Simulation summary

low-density amorphous InGaZnO4 (5.53 g/cm³), In atom (bonded to 5 O; 3.82 Å from the defect) at an O vacancy (charge +2; the missing O was bonded to 2 In and 1 Ga; nearest metals In at 2.4 Å, In at 2.5 Å, Ga at 2.9 Å, Ga at 3.0 Å and Zn at 3.1 Å) by r²SCAN (remark: such values missed their lab check, which had only other elements; a learned potential made the glass; the sign means little, as η is near 1) -> quadrupole coupling C_Q of ¹¹⁵In -188 MHz, field-gradient asymmetry η 0.90
VO(C2H5)Cl2···Zn(C2H5)Cl product complex formed by gas-phase ligand exchange between VOCl3 and Zn(C2H5)2, multiplicity: singlet by ωB97M-V//ωB97X-D3(BJ) (remark: not checked against measurements) -> enthalpy at 298 K relative to the separated reactants -100.7 kJ/mol
β-ZrF4(100) slab with one ZrF4 unit added, reaction Zr(Me2amd)3* + F* → ZrF(Me2amd)3(g) (Me2amd = N,N'-dimethylacetamidinate) at the added Zr atom (originally bonded to 6 F), 1.54 nm² surface cell by HSE06-D3(BJ)//r2SCAN+rVV10 (remark: not checked against measurements; a state may be metastable) -> desorption energy of the etch product 2.59 eV
pyrrole adsorbed on β-Si3N4(0001) with 6.0 NH2 and 6.0 NH per nm², molecular adsorbate, areal density 0.67 nm⁻² by RPBE-D3//r2SCAN+rVV10 (remark: not checked against measurements) -> adsorption energy (negative if bound) -0.56 eV
a shorted capacitor of wurtzite Al0.67Sc0.33N (0001) between Ir-ended IrAl(001) electrodes, 8 cation planes thick, ordered alloy with zigzag chains of the rarer cation, CsCl-type IrAl strained to fit the film, abrupt single-domain model by r2SCAN+rVV10 (remark: not checked against measurements; the electrode is strained by up to 5.7%) -> out-of-plane polarization in the film's middle as a share of the bulk's 97 %
Si(100) 2×1 with both atoms of every dimer bearing one H, etch step (*Si)Si(OH)3 + H2O(g) + NH3(g) → *SiH + NH3(g) + Si(OH)4(g) (H2O breaking the last Si-Si back bond, with NH3 as the proton's relay; once the site has reacted with 2 H2O), 1.18 nm² surface cell by ωB97M-V//r2SCAN+rVV10 with a CCSD(T) cluster correction (remark: r2SCAN+rVV10 missed its lab check on barriers) -> activation barrier (from the adsorbed state) 0.71 eV, transition-state energy (relative to the separated reactants) -0.21 eV, reverse barrier (from the adsorbed products) 1.59 eV, overall barrier (largest rise from any state to a later one, desorption included) 0.71 eV
dissociative electron attachment to gas-phase MoH2F2 yielding F⁻ and MoH2F by B2GP-PLYP-D3(BJ)//ωB97X-D3(BJ) (remark: not checked against measurements; a ground state's spin is unsure) -> thermochemical threshold energy at 0 K 2.02 eV
surface decomposition of C2H5* to C2H4* + H* on the Al termination of Al3Ti(110) by RPBE//rev-vdW-DF2 -> activation barrier from the adsorbed reactant 1.48 eV
aqueous cleavage of the Si-N bond of SiH(NH2)2-NHSiH3 (a cluster model of hydrogen-rich nitride or polysilazane) by F⁻, associative pathway, 3 additional explicit waters, etchant concentration 1 mol/L by LC-ωPBE-D3(BJ)/SMD//B3LYP-D4 (remark: this method missed its lab check) -> Gibbs energy of the product complex relative to the separated reactants (25 °C) 10.7 kJ/mol
Cl substituting for Al at the Al3Sc(111)/N-terminated TiN(111) coincidence interface, one impurity atom per 0.87 nm², near-coincidence match of 1:4 surface cells, in-plane rotation 0°, misfit accommodated by straining TiN -3.4% and -3.4% by r²SCAN (remark: not checked against measurements; an idealized interface, with no sites tried inside the TiN; the fracture surfaces are metastable; the conductor would break within itself first) -> free-surface segregation energy from a substitutional site in bulk Al3Sc (negative if bound) (solute on the TiN fracture surface) -2.26 eV
SiClF3_ad → SiClF2_ad + F_ad on RhSi(011) (MnP-type, Si-terminated, axes b < a < c) by optB88-vdW//rev-vdW-DF2 (remark: the same calculation in rev-vdW-DF2 missed its lab check) -> activation barrier from the adsorbed reactant 0.76 eV, energy of the transition state relative to the gas-phase reactant 0.36 eV
bare Ta(110), O atom (in C2H3O; bonded to C, and to 3 Ta of the surface) of reacted acetic acid (split into C2H3O (on Ta) and OH (on Ta)), coverage 0.81 per nm² by r2SCAN ΔSCF on r2SCAN+rVV10 geometries (remark: other products may be lower) -> core-level O 1s binding energy (from the Fermi level, calibrated to one measured line) 532.05 eV
amorphous SiO2 with a surface OH density of 4.1 nm⁻², Hf atom (in a molecule with no bond to the surface; bonded to 12 C) of intact adsorbed HfCp2Me2, θ = 0.69 nm⁻² by PBEsol ΔSCF on r2SCAN+rVV10 geometries (remark: not checked against measurements; one small patch, and a learned potential made the glass; the surface is metastable, as it has a lower form; less sure for a transition metal in a compound) -> core-level Hf 4f7/2 binding-energy shift (relative to Hf bonded to 12 C in gaseous HfCp2Me2) -0.23 eV
bare Ru(0001), reaction C2H5S* + H2O → EtSH + OH* at a full inhibitor layer of ethanethiol (bound by EtSH → C2H5S* + ½ H2; 6.3 per nm²), 1.57 nm² cell, gas at 10 Pa by transition-state theory on rev-vdW-DF2//r2SCAN+rVV10 (remark: r2SCAN+rVV10 missed its lab check on layers' densities and losses; no saddle was found; the loss may only thin the layer) -> log10 of the net rate per site in s⁻¹, ignoring competing reactions (150 °C) -8.9, log10 of the net rate per site in s⁻¹, ignoring competing reactions (250 °C) -7.0, log10 of the net rate per site in s⁻¹, ignoring competing reactions (350 °C) -5.6, log10 of the net rate per site in s⁻¹, ignoring competing reactions (450 °C) -4.6
wurtzite AlN doped with 8.33% In on the cation sites, (0001) film, in-plane biaxial strain -1%, a single quasi-random Al44In4N48 configuration, best (lowest) unconstrained path found for reversing P in 48 f.u. by LDA (remark: not checked against measurements) -> switching barrier 99.8 meV per formula unit
polar orthorhombic (Pca21) ZrO2 with La on 6.25% of the cation sites, Ge on 3.12% of the cation sites and compensating vacancies on 1.56% of the O sites, stress-free, one quasi-random Zr29La2GeO63 cell, uniform polarization reversal through the tetragonal structure by r2SCAN+rVV10 (remark: not checked against measurements; probably an upper bound) -> switching barrier 25.5 meV per formula unit
step in which adsorbed NH2 and adsorbed O react to give adsorbed NH and adsorbed OH on Ni/Si-terminated NiSi(111) by harmonic transition-state theory on RPBE//rev-vdW-DF2 (remark: no saddle was found on the path) -> log10 of the forward rate constant in s⁻¹ (200 °C, per site at unit coverages) 5.2, log10 of the forward rate constant in s⁻¹ (300 °C, per site at unit coverages) 6.4, log10 of the forward rate constant in s⁻¹ (400 °C, per site at unit coverages) 7.2, log10 of the backward rate constant in s⁻¹ (300 °C, per site at unit coverages) 9.1
LaF3(0001), top La atom (originally bonded to 9 F) carrying 3 CH3COO (the surface has 3 F fewer), 1.33 nm² cell by r2SCAN+rVV10 -> Bader charge of the La atom 2.38 e, total Bader charge of the ligands -2.30 e, outward displacement of the La atom 0.07 Å, length of the La atom's shortest bond to the surface 2.42 Å, number of the La atom's remaining bonds to the surface 7
reaction of the OH⁻ ion with GeH(SiH3)2-H (a cluster model of SiGe) in water that breaks the Ge-H bond, with 3 extra water molecules treated explicitly, 1 mol L⁻¹ etchant, direct pathway involving no adduct by PBE0-D3(BJ)/SMD//B3LYP-D4 (remark: this method missed its lab check; ωB97M-V's barriers for Ge and SiGe are far above those from measured etch rates) -> Gibbs energy barrier at 25 °C (largest rise from the reactants or any minimum reached first) 119.6 kJ/mol, log10 of the Eyring rate per bond in s⁻¹ (25 °C, 1 mol/L of etchant) -8.2
alpha-Al2O3 [R-3c], C on Al's site next to interstitial H, charge 0, C3 symmetry, local vibrational mode: the 2nd highest of 4, a bend or wag of H across its bond to C, 2-fold degenerate by PBEsol at r2SCAN's lattice -> harmonic wavenumber 1343 cm-1
single Zr atom on free-standing graphene with a six-atom vacancy (one ring removed) whose 6 edge atoms are substituted by O by r2SCAN+rVV10 (remark: this method missed its lab check; a lower state that displaces an atom of the sheet isn't counted) -> binding energy (at its deepest site, against the free atom, positive if bound) 5.22 eV, energy relative to bulk Zr (at its deepest site) 0.74 eV, energy relative to an adatom on the pristine sheet (at its deepest site) -3.35 eV
nitrogen incorporated in place of oxygen in an amorphous In-Zn-O network (In-to-Zn ratio of 2 to 1), Fermi level at the conduction band edge, reference states ½N2 and ½O2, oxygen site with original nearest neighbors Zn (1.90 Å) and In (2.05, 2.08 Å) by HSE06 (relaxed in HSE06) (remark: a learned potential made the glass; not checked against measurements, and a related check on crystals missed; one site in one model) -> formation energy (charge +1) 4.64 eV, formation energy (charge 0) 4.39 eV
SiC [P63mc], interstitial Si at the Si core of the basal 90° Shockley partial, 4H polytype, Burgers vector 1/3⟨1-100⟩, line along ⟨11-20⟩, glide plane (0001), core structure: glide set, with the double-period reconstruction, one defect per 12.3 Å of line by dielectric-dependent r2SCAN hybrid on r2SCAN geometries (remark: the same calculation in r2SCAN missed its lab check in Si) -> binding energy to the dislocation (positive if they attract, Fermi level at mid-gap, charge +1 at the core and +2 in the bulk) 4.37 eV
bilayer α-In2Se3 (tetrahedral sides facing away from each other) sliding from AbBcA BaCcB to AbBcA CbAaC stacking, P⊥ = 1 GPa, sites bottom → top, anions uppercase by rev-vdW-DF2 (remark: not checked against measurements; a layer's own planes slip at some shifts, so it may keep its form only by symmetry; sensitive to the choice of valence shells) -> peak interlayer shear stress 548 MPa